Computed values

Crystal  Symmetry  Functional  Minimum direct energy gap less the fundamental gap with the dielectric-dependent hybrid DD-r²SCANH [eV]
O3-NaScO2  R-3m  DD-r2SCANH  0.73